MgCdZn2Te4 [Pm] by DFT (PBEsol) => E_form -0.5 eV atom⁻¹